r2SCAN meta-GGA gives a neutral vacant C site (VC) in MAX-phase Nb2GaC (carbon-rich environment) an unrelaxed defect formation energy of 2.44 eV and a change in net magnetisation of 0.0 Bohr magnetons.
r²SCAN+rVV10 predicts that monoclinic C10H8Cl2Cu2N2 (space group #14) has a convex hull distance ΔE_hull of 248 meV per atom, an atomisation energy per atom of 4.95 eV atom⁻¹ and a theoretical density of 2.27 g/cm3.
r²SCAN+rVV10 predicts that triclinic Ho2Te5O13 (space group #2) (remark: 4f levels left out) has an E_exf per unit area of 48.1 meV/Å^2, an E_exfoliation of 69 meV per atom, a monolayer IP of 5.83 eV and an electron affinity of an isolated layer of 2.28 eV.
HSE06 hybrid DFT predicts that S on N's site next to interstitial H in BN (space group F-43m) has a total spin moment for q = 0 of 0 Bohr magnetons.
r2SCAN meta-GGA gives the paramontroseite VO2(100) surface (O-terminated, with V beneath) an azimuthally averaged tensile surface stress of 0.5 N/m.
r²SCAN+U predicts that a random alloy of Sr2V0.375Ti0.625O4 (space group #139) has an average sphere-integrated spin moment magnitude per V atom of 0.77 Bohr magnetons.
r²SCAN+rVV10 with HSE06 band edges gives a vacant Zn site (VZn) in cubic Zn4Te3Se (space group #215) a (−/2−) CTL above the VBM of 0.66 eV and a (−/2−) CTL below the CBM of 1.43 eV.
r2SCAN meta-GGA gives a Mg–vacancy defect pair (MgSi–VSi) in 4H-SiC (space group #186) (remark: Mg_Si–v_Si(-3) can rearrange into a lower defect; Mg_Si–v_Si(-4) may not be converged; Mg_Si–v_Si can rearrange into a lower defect) a (3−/4−) CTL above the VBM of 2.63 eV.
r2SCAN meta-GGA predicts that the α-PdSn2(001) surface (terminated by 2 Sn, with Pd beneath and, on the other side, Pd-terminated, with 2 Sn beneath) has an average surface energy of 0.80 J/m2 and an average isotropic surface stress (positive = tensile) of 0.6 N/m.
r2SCAN meta-GGA predicts that a neutral vacant Ge site (VGe) in orthorhombic ZnGeO3 (space group #62) (germanium-rich environment) has a ΔEf of 9.6 eV.
HSE06 hybrid DFT gives Ga on Si's site next to interstitial F in zinc-blende SiGe (space group F-43m) (an ordered alloy) (remark: Ga_Si–F_i can rearrange into a lower defect; F_i can rearrange into a lower defect) a pairing energy (energy released on pairing) for (Ga_Si-F_i)^{2-} formed from Ga_Si^{-} + F_i^{-} of -0.36 eV.
r²SCAN with HSE06 band edges gives RbGaCr2O8 (space group C2/m) (remark: only lower bounds) a p-type Fermi-level pinning energy relative to the valence band maximum of 1.23 eV and an n-type doping limit below the CBM of 0.13 eV.
r2SCAN meta-GGA gives the tetragonal LaAu2GaSn(101) surface (space group #129) (terminated by a half layer of La, with AuGa beneath) an azimuthally averaged tensile surface stress of 0.6 N/m.
r²SCAN with HSE06 band edges predicts that substitutional Sb on the Ge site (SbGe) in monoclinic Ca2Ge3O8 (space group #12) (Wyck. 4h, x/a = 0, y/b = 0.26, z/c = 0.5, allowed chemical potentials that minimize the defect's E_f) has a ΔEf(q = +1) with the Fermi energy at the VBM of -2.61 eV and a ΔEf(q = -1) with the Fermi energy at the VBM of 5.59 eV.
HSE06 hybrid DFT gives N on O's site next to Sr on Hf's site in monoclinic HfO2 (space group P21/c) (remark: N_O–Sr_Hf(0) has rearranged away from the named sites; the host may rearrange around N_O–Sr_Hf(0)) a pairing energy (energy released on pairing) for (N_O-Sr_Hf)^{0} formed from N_O^{2+} + Sr_Hf^{2-} of 1.59 eV.
r²SCAN with HSE06 band edges gives substitutional F on the O site (FO) in thortveitite-type Sc2Si2O7 (lattice site 8j, frac. coords. 0.24 0.16 0.21, grown under conditions where the defect forms most readily) a ΔEf(q = +1) with the Fermi energy at the VBM of -3.23 eV, a ΔEf(q = 0) with the Fermi energy at the VBM of 1.93 eV and a ΔEf(q = -1) with the Fermi energy at the VBM of 7.24 eV.
r²SCAN+U gives the rhombohedral Sr4NiO6(11-20) surface (space group #167) (terminated by 2 Sr, with 2 O beneath, from the bulk band edges) an EA of 2.0 eV.
r²SCAN+rVV10 predicts that the chalcopyrite ZnGeSb2(101) surface (space group #122) (terminated by a half layer of Sb, with Zn, Sb and Ge beneath, from the bulk band edges) has an EA of 4.0 eV.
r2SCAN meta-GGA predicts that Ho2ReC2 (space group Pnma) has a volume of 16 Å³/atom.
r²SCAN with HSE06 band edges gives substitutional Sb on the Sn site (SbSn) in chalcopyrite MgSnP2 a no-phonon line energy for hole trapping by the defect in charge state 0 of 1.51 eV, a structural relaxation energy after a defect of charge 0 captures a hole of 0.25 eV, an average vibrational quantum for hole capture by a center of charge 0 of 34 meV, a lower-bound Huang-Rhys factor for capture of a hole by the defect with charge 0 of 7.5, a classical barrier ΔEb for non-radiative hole capture in the 0 charge state of 1.55 eV and a vertical emission energy for radiative hole capture by the 0 state of 1.25 eV.
r2SCAN meta-GGA predicts that a self-trapped hole in tetragonal HfZr3O8 (space group #121) has a polaron stabilization energy of 0.64 eV, an energy level above the valence band maximum of 2.34 eV, a lattice deformation energy of 1.70 eV and a hopping energy barrier E_hop of 0.13 eV.
r²SCAN+rVV10 gives the (101) surface of Cu2GaAlTe4 (space group I-4) (ending in Te over Ga, from the bulk band edges) an EA of 3.9 eV.
HSE06 hybrid DFT gives a H interstitial (H_i) in rhombohedral RbPt2S3 (space group #166) a (+/0) CTL above the VBM of 0.85 eV, a (+/0) CTL below the CBM of 1.32 eV, a (0/−) CTL above the VBM of 1.68 eV and a (0/−) CTL below the CBM of 0.49 eV.
r²SCAN with HSE06 band edges predicts that Mg on Sm's site in SmBO3 (space group P-1) (site 2i at 0.06 0.35 0.27) (remark: further charges may be stable; 4f levels left out) has a (0/−) CTL above the VBM of 1.61 eV and a (0/−) CTL below the CBM of 5.36 eV.
r2SCAN meta-GGA predicts that the Heusler Co2HfAl(100) surface (HfAl-terminated, with 2 Co beneath and, on the other side, terminated by 2 Co, with HfAl beneath) has an average surface energy of 2.75 J/m2 and an average isotropic surface stress (positive = tensile) of 3.1 N/m.
r²SCAN with HSE06 band edges gives a H interstitial (H_i) in orthorhombic Rb2Li14Pb3O14 (space group #71) (growth conditions giving the lowest defect formation energy) (remark: further charges may be stable) an E_form (EF at midgap) of 0.43 eV.
r2SCAN meta-GGA predicts that the monoclinic Hf5N2(331) surface (space group #15) (terminated by a half layer of Hf5N2, with Hf5N2 beneath) has a surface energy of 2.4 J/m2.
HSE06 hybrid DFT predicts that the orthorhombic Sr2CuF6(001) surface (space group #64) (terminated by a half layer of F, with 2 F and Sr2Cu beneath, from the bulk band edges) has an E_vac − E_VBM of 8.7 eV.
r2SCAN meta-GGA predicts that BaYCoMnO5 (space group Pm) has a magnetic moment per atom of 0.2 μB per atom.
r²SCAN with HSE06 band edges predicts that a W interstitial (W_i) in zinc-blende GaAs has a no-phonon line energy for hole trapping by the defect in charge state 0 of 0.85 eV, a structural relaxation energy after a defect of charge 0 captures a hole of 0.18 eV, an average vibrational quantum for hole capture by a center of charge 0 of 20 meV, a lower-bound Huang-Rhys factor for capture of a hole by the defect with charge 0 of 9.1, a classical barrier ΔEb for non-radiative hole capture in the 0 charge state of 0.61 eV and a vertical emission energy for radiative hole capture by the 0 state of 0.67 eV.
r²SCAN with HSE06 band edges predicts that interstitial B in H-LaBO3 (space group P21/m) (remark: further charges may be stable) has a PL FWHM (300 K, electron capture, initial charge +2) of 0.93 eV.
HSE06 hybrid DFT predicts that AuRhCl4 (space group C2/c) has a theoretical Eg (1L) of 3.33 eV.